Task: estimate the PET-MAD-S 1.6 (machine-learned potential) result for Nb2IrPd (P4/mmm).
Answer: mean atomic volume 16.1 Å³/atom

Q: What does PET-OMAD-S (machine-learned potential) give for monoclinic Mo₃Hf₂Si₄ (P2₁/c)?
A: The enthalpy of formation is -0.72 eV atom⁻¹.

Q: What does r2SCAN give for tetragonal Sn₄Pt (P4/nbm) (remark: doubtful)?
A: The density of states N(E) averaged over approximately EF ± 0.2 eV is 0.408 states/eV per atom.

Q: What does OFR2 give for a neutral zirconium-on-aluminum antisite defect in tetragonal AlTiZrSc (P4/nmm) (32-atom supercell)?
A: The density of states N(E) averaged over approximately EF ± 0.4 eV is 1.114 states/eV per atom.

Q: What does OFR2 give for aluminum-site indium in cubic Al₁₂Mn (Im3̄) (1 in every 24 substituted) (remark: doubtful: it includes the strain energy of another functional's geometry)?
A: The ΔE_sub is 0.67 eV.

Q: What does rev-vdW-DF2 give for trigonal SbS (P3̄m1)?
A: The a is 3.993 Å and the c-axis lattice parameter is 22.05 Å.

Task: estimate the DD-r2SCANH result for indium-site aluminum (site 3 of 3) in orthorhombic In₃Sc₄N₇ (Imm2) (1 in every 6 substituted).
Answer: theoretical largest spacing between adjacent energy levels near the Fermi level 2.287 eV and theoretical E_gap (HOMO-LUMO) 2.287 eV

Q: What does PBEsol give for iridium-site selenium in pyrite-type IrO₂ (with 12.5% selenium)?
A: The density of states N(E) averaged over approximately EF ± 0.4 eV is 0.563 states/eV per atom.

Task: estimate the PBEsol result for a neutral vacancy on the germanium sublattice (site 1 of 4) in monoclinic Y₄Ge₇ (P2₁) (supercell of 44 atoms, under yttrium-rich conditions) (remark: doubtful: a reported test of magnetic order or of stability may not show what is said of it).
Answer: energy of formation -0.96 eV

Q: What does r2SCAN+SOC give for sulfur-site phosphorus (site 2 of 4) in a sheet of Mo₃TaS₄Se₄ (1 in every 12 substituted) (remark: doubtful)?
A: The electron work function is 5.57 eV.

Task: estimate the PBEsol+DMFT result for 1T-NbS2 (P-3m1).
Answer: maximum long-time d-shell magnetic moment in the paramagnetic phase 0.173 μ_B, max. instantaneous d moment 1.675 μ_B and quasiparticle mass renormalization 1.115

Task: estimate the r2SCAN result for boron-site cobalt in tetragonal Mg₃BN₃ (P4/mmm) (1 in every 8 substituted) (remark: doubtful: the moment doesn't fit the electron count, so bands are partly filled on this k-mesh).
Answer: total spin moment per cell 1.26 μ_B and maximum spin magnetic moment on a single atom 1.995 μ_B